Calculated properties

[rev-vdW-DF2//r2SCAN+rVV10] adsorbate-free W(110), reaction CoCp2 → Co(C5H5)* + C5H5* (dissociative adsorption), 1.13 nm² surface cell (remark: not checked against measurements): ΔE_rxn from the separated reactants to the product = -5.22 eV
[rev-vdW-DF2] hydroxylated monoclinic HfO2(001), with 7.6 bridging OH per nm², band of the O-H stretch of hydrogen-bonded OH bonded to two Hf (the highest in wavenumber of 3 such; one mode per cell) at the reacting site before the step O-H* + (O)2HfCl2* → (O)3HfCl* + HCl (earlier: HfCl4 binds at O-H and loses Cl as HCl, then the grafted group loses Cl as HCl to another O-H; one surface proton had also moved), 1.1 nm² cell (remark: not checked against measurements): surface-normal component of the infrared intensity per cell = 1.9 km/mol
[HSE06 on r2SCAN geometries] amorphous 5:1:6 indium-gallium-zinc oxide, O atom (bonded to 1 In and 3 Zn; 3.39 Å from the defect) at interstitial H (charge +1; as a hydroxyl; nearest metals In at 2.6 Å, In at 2.7 Å, In at 2.7 Å, Zn at 2.9 Å and Ga at 2.9 Å) (remark: such values missed their lab check; a learned potential made the glass; includes a lasting rearrangement of the glass; the sign means little, as η is near 1): ¹⁷O NMR quadrupolar coupling parameter C_Q = -2.19 MHz
[PBEsol + non-self-consistent spin-orbit coupling on rescaled r2SCAN geometries] TaSi2 (space group P6222), free-standing 0.78 nm thick (10-10) film, 11 atomic layers, both faces Si-terminated and cut 0.66 Å above the next Si layer, 300 K, current along [0001] (remark: not checked against measurements): ballistic electrical conductance per unit transverse length = 3.51 G₀/nm, Sharvin conductance per unit cross section G_Sh/A = 0.348 ×10¹⁵ S/m², ballistic conductance per unit area relative to bulk = 1.03, CRTA conductivity divided by the bulk value at identical τ = 0.491
[harmonic transition-state theory on r2SCAN+rVV10//rev-vdW-DF2] reaction Rh(EtCp)(cod)* → Rh(EtCp)* + cod* on Rh(111) precovered with 5.7 NH per nm², 1.57 nm² cell, cod: 1,5-cyclooctadiene (remark: the same calculation in rev-vdW-DF2 missed its lab check on clean surfaces' barriers; the barrier may be too high, as the path starts above the reactants' lowest state; the energy of spin polarization is rev-vdW-DF2's; DFT didn't follow the whole path; the slab's lower magnetic state isn't used; may be too fast, as any rise to the separated fragments isn't counted): log10 k_fwd (s⁻¹) at 200 °C = -15.0, log10 k_fwd (s⁻¹) at 300 °C = -10.0, log10 k_fwd (s⁻¹) at 400 °C = -6.5, log10(reaction probability per collision from the gas) at 300 °C, site blocking by the layer ignored = -17.7
[DD-RSH-CAM] ordered Hf0.5Zr0.5O2 (space group No. 2), Pb at the Zr position, chemically ordered alloy: shortest Pb–O bond length, q = 0 = 2.09 Å, Δr(Pb) from the lattice site, q = 0 = 0.04 Å, shortest Pb–O bond length, q = -2 = 2.24 Å, Δr(Pb) from the lattice site, q = -2 = 0.12 Å
[LAK on r2SCAN geometries] amorphous Ga2O3, O atom (bonded to 3 Ga; 3.44 Å from the defect) at interstitial H (charge -1; as H on metal; nearest metals Ga at 1.5 Å, Ga at 2.6 Å, Ga at 2.6 Å, Ga at 2.7 Å and Ga at 3.4 Å) (remark: such values missed their lab check; a learned potential made the glass; usually not the lowest form at this charge): ¹⁷O NMR quadrupolar coupling parameter C_Q = 4.89 MHz
[PBEsol on r2SCAN geometries] substitutional In on the Ti site in amorphous TiSi, unweighted average over sites (remark: not checked against measurements; a learned potential made the glass): E_sub (vs. bulk In and bulk Ti) = 1.91 eV
[DFT-PBEsol] individual Fe atom on the (100) surface of Pd (remark: the same calculation in r2SCAN+rVV10 missed its lab check on barriers): surface migration energy by the hopping mechanism, easiest direction = 1.138 eV, energy barrier for the exchange mechanism with a surface atom = 0.670 eV
[B3LYP-D4/C-PCM] fourth intermediate in the aqueous cleavage of the B-N bond of B(NH2)(OH)-NHB(NH2)2 (a cluster model of boron nitride) by water, 3 further explicit waters, in pure water, associative path; at this point: adduct: B–N distance to the leaving group = 1.671 Å
[ωB97X-D3(BJ)] exit-channel complex of the gas-phase W(CH3)6 + NH2 → W(CH2)(CH3)5 + NH3 abstraction, spin-1/2 state: C-H bond length (bond that breaks during the reaction) = 3.58 Å, Mayer bond order for the carbon–hydrogen bond that undergoes cleavage in the reaction = 0.00, d(N–H) for the bond formed by the reaction = 1.01 Å, N-H Mayer bond order (bond formed by the reaction) = 0.96
[r2SCAN ΔSCF] amorphous In-Ga-Zn oxide (In:Ga:Zn = 1:3:2), In atom (neighbours O at 2.05, 2.09, 2.13, 2.15 and 2.15 Å; nearest metal Ga at 2.92 Å), defect-free, quenched sample 8 (remark: not checked against measurements; a learned potential made the glass): core-electron binding energy shift ΔCEBE of In 3d from the In mean in the defect-free film = 0.17 eV
[hybrid DFT (HSE06)] zinc-blende GaAs (space group F-43m), Te on As's site next to a vacancy of Ga, net spin 2 μB at charge 0 and 1 μB at charge -1: offset ΔQ of the potential energy curve minima for charge states 0 and -1 = 3.02 amu^½ Å, largest single-atom relaxation between charge states 0 and -1 = 0.12 Å
[DD-PBE0 on HSE06 geometries] monoclinic ZrO2, Ga at the Zr position, charge +1, spin 1, about C1 symmetry, nucleus: O with 1 Ga at 1.89 Å and 2 Zr at 2.14 to 2.15 Å, 2.62 Å from the atom with the most spin (remark: a lower, rearranged state exists): isotropic hyperfine parameter a for ¹⁷O = -6.60 MHz, ¹⁷O dipolar hyperfine coupling T (A∥ = a_iso + 2T) = 3.77 MHz, oxygen-17 quadrupole coupling constant (QCC) = -3.45 MHz, local spin population from Voronoi analysis = 0.082 electrons
[PW6B95-D3(BJ)//ωB97X-D3(BJ)] the gas-phase protolysis WH2Cp2 + HN(CH3)2 → WH(N(CH3)2)Cp2 + H2 (remark: the same calculation in ωB97M-V missed its lab check on activation energies): activation enthalpy ΔH‡ at 298 K for the singlet pathway from isolated reactants = 260.6 kJ mol⁻¹
[harmonic transition-state theory on rev-vdW-DF2] CH3CH + O → CH3C + OH reaction with all species adsorbed on Pt(111) (remark: this method missed its lab check on barriers; the path may rise further; only an estimate, as no saddle converged): common logarithm of the rate constant of the forward reaction in s⁻¹ per site, at 200 °C and unit coverages = 0.9, common logarithm of the rate constant of the forward reaction in s⁻¹ per site, at 300 °C and unit coverages = 2.9, common logarithm of the rate constant of the forward reaction in s⁻¹ per site, at 400 °C and unit coverages = 4.4, log10 of the site-normalized backward rate constant in s⁻¹ at unit coverages, 300 °C = -4.2
[DD-RSH-CAM] MgZnSe2 (space group P-4m2), Sr on Zn's site, an ordered alloy: (2+/0) charge transition level above the VBM = 0.35 eV, (2+/0) charge transition level below the CBM = 3.41 eV
[HSE06 on r2SCAN geometries] amorphous 1:3:6 indium-gallium-zinc oxide, Ga atom (bonded to 4 O at 1.84 to 1.90 Å), quenched, defect-free, sample ID 8 (remark: such values missed their lab check; a learned potential made the glass): ⁷¹Ga quadrupolar coupling constant C_Q = 21.1 MHz
[r2SCAN+rVV10] hydroxylated w-ZnO(0001) with a bridging OH coverage of 5.6 nm⁻², Cl atom (bonded to Al, and to Zn of the surface; Cl-Al 2.46 Å, Cl-surface Zn 2.63 Å) of intact adsorbed AlCl3, θ = 0.92 nm⁻² (remark: the slab has an unscreened polarization field; partly dissociated, with a bond stretched by over 18%; at best metastable, as a reacted form is lower; a bond of the surface opens): height z (z = 0 at the top heavy atom of the adsorbate-free surface) = 1.5 Å
[DD-r2SCAN] GaSb, vanadium at the Ga position, M_tot = 2 μ_B at q = 0, M_tot = 3 μ_B at q = -1 (remark: such values missed their lab check): Franck–Condon relaxation energy in charge state 0 after a vertical transition from charge state -1 = 0.13 eV, HR factor, q = 0, starting at the q = -1 geometry = 14, effective phonon frequency ħΩ for charge state 0 in the 0/-1 configuration coordinate diagram = 9 meV, Franck–Condon relaxation energy in charge state -1 after a vertical transition from charge state 0 = 0.12 eV, HR factor, q = -1, starting at the q = 0 geometry = 13, effective phonon frequency ħΩ for charge state -1 in the 0/-1 configuration coordinate diagram = 9 meV
[PBEsol ΔSCF on r2SCAN geometries] cubic diamond (C), As–Al complex (As_C–Al_C), charge +2, atom: C with 3 C at 1.52 to 1.55 Å and 1 As at 1.83 Å, 1.8 Å from the defect (remark: such values missed their lab check; one k-point can split like atoms by about 0.3 eV): C 1s binding energy shift with respect to the pristine bulk = 0.95 eV
[G0W0@ωB97X-D3(BJ)//ωB97X-D3(BJ)] gaseous ZnMeEt, name: ethyl(methyl)zinc (remark: not checked against measurements): vertical ionization energy from occupied level 8 (counted from the HOMO, degenerate levels as one) = 16.4 eV, vertical ionization energy from occupied level 9 (counted from the HOMO, degenerate levels as one) = 16.6 eV, vertical ionization energy from occupied level 10 (counted from the HOMO, degenerate levels as one) = 19.9 eV, vertical ionization energy from occupied level 11 (counted from the HOMO, degenerate levels as one) = 21.7 eV, vertical ionization energy from occupied level 12 (counted from the HOMO, degenerate levels as one) = 23.7 eV
[r2SCAN+rVV10] amorphous SiOₓ with x = 1.75 (modelled as Si40O70), reaction Si-O + HCl → Si-Cl + H-O of one molecule with one Si-O bond, at one 1.65 Å bond picked for a low transition state, with the attacked Si bonded to 3 O and 1 Si, and the leaving O to 2 Si at an angle of 146° to the bond, in the product (remark: the glass is a bond-switching model): Bader atomic charge Q of the attacked silicon centre = 2.19 e, Bader charge q(O) of the leaving atom = -1.48 e, net atomic charge of the molecule's Cl from Bader analysis = -0.75 e, Bader charge of the transferred hydrogen = 0.66 e
[DLPNO-CCSD(T)/CBS//B3LYP-D4 plus ωB97M-V/SMD solvation] the aqueous oxidation of the Si-Si bond of SiH(SiH3)2-SiH3 (a cluster model of silicon) by H2O2, no further explicit waters, etchant at 1 mol/L, one-step oxidation (remark: this method missed its lab check): relative Gibbs energy of the pre-reactive complex (25 °C, separated reactants as zero) = 25.2 kJ mol⁻¹, Gibbs energy of the transition state relative to the separated reactants (2 Si-O bonds form, Si-Si breaks and O-O breaks, 25 °C) = 170.7 kJ mol⁻¹, ΔG of the product complex vs. separated reactants (25 °C) = -471.3 kJ mol⁻¹